{"formula": "SnPd4", "sg": "Fdd2, orthorhombic", "case": "neutral V_{Pd} defect (12-fold site), supercell of 30 atoms", "xc": "r²SCAN", "electronic density of states near the Fermi level (within about 0.4 eV) [states/eV per atom]": 0.531}
{"formula": "K2PbMoWO8", "sg": "R3m", "xc": "r²SCAN", "volume per atom [Å³/atom]": 16.8}
{"formula": "TaMo3Se8", "sg": "Pmm2", "case": "P substituting for Se (site 3 of 4), 1 in 16", "xc": "r2SCAN+D3(BJ)", "remark": "doubtful: the cells may differ in a second way, such as a distortion that only some of them made, so their differences needn't come from the stated change", "electronic density of states near the Fermi level (within about 0.4 eV) [states/eV per atom]": 0.373}
{"formula": "AlZr4N3", "sg": "P6_3/mmc, hexagonal", "case": "O_{N} defect (site 1 of 2), 1-in-18 replacement", "xc": "r²SCAN", "a-axis length [Å]": 3.241, "c [Å]": 25.03, "average distance from the impurity site to the 6 nearest atoms [Å]": 2.385, "change in average atomic volume [%]": 0.108}